Simulation summary

We ran r2SCAN+rVV10 on the band of the C-C stretch of CH3 bonded to C (mixed with the Si-O stretch of O bonded to C and Si; O-C stretch of CH2 bonded to C and O; one mode per cell) at the reacting site after the step O-H* + SiMe3(OEt) → O-SiMe2(OEt)* + CH4 on Q³ α-cristobalite SiO<sub>2</sub>(101) surface (4.9 SiOH nm⁻²) (1.6 nm² surface cell) (remark: such values missed their lab check in r2SCAN+rVV10; the product may have lower forms) and found that its harmonic wavenumber is 946 cm^-1.